DFT results

According to r2SCAN+U+rVV10, monoclinic Br3CrCs [C2/c, No. 15] has a nearest neighbours (Cr–Br) of 2.56 Å and a nearest neighbours (Cs–Br) of 3.74 Å.

According to r²SCAN, tetragonal GaIn8La2 [P4/mmm, No. 123] has a states at the Fermi level of 0.40 per eV per atom.

According to r²SCAN, orthorhombic Cd2F8NaSc [Cmmm, No. 65] has an electron density of states mass of 0.60 m_e, an effective density of conduction states at 300 K of 1.2e+19 per cm³, a distance to the next conduction band of 1.63 eV, a hole mass of 4.4 m_e, a hole density of states mass of 12 m_e and an effective density of valence states at 300 K of 1.1e+21 per cm³.

At the r2SCAN+rVV10 shifted to the HSE06 gap level, RbZnBrCl2 [P21/m] shows an onset of direct absorption at 1 per μm of 5.62 eV, a calculated onset above band gap of 0.06 eV, an onset of direct absorption at 10 per μm of 6.18 eV, a direct absorption at 589 nm of 0.00 per μm and an efficiency of an ideal solar cell 0.5 μm thick by direct absorption of 0.0 %.

At the r2SCAN+rVV10 level, monoclinic C8H5ClO3 [P2_1/c, No. 14] shows a mean Bader charge (C) of 0.34 e, a mean Bader charge (H) of 0.22 e, a mean Bader charge (O) of -1.19 e and a mean Bader charge (Cl) of -0.21 e.

At the r2SCAN+rVV10 level, orthorhombic Nb3S6Se2W [Imm2, No. 44] shows an elastic constant (C11) of 194 GPa, an elastic constant (C12) of 9.9 GPa, an elastic constant (C13) of 57.9 GPa, an elastic constant (C22) of 44.0 GPa, an elastic constant (C23) of 10.9 GPa and an elastic constant (C33) of 195 GPa.

According to r²SCAN, NaAl(SO4)2 [C2/m] has an elastic constant (C46) of -16.3 GPa.

At the r2SCAN+rVV10 level, triclinic Rb4SiSnTe6 [P1, No. 1] shows a nearest neighbours (Si–Te) of 2.47 Å, a nearest neighbours (Sn–Te) of 2.69 Å and a nearest neighbours (Rb–Te) of 3.61 Å.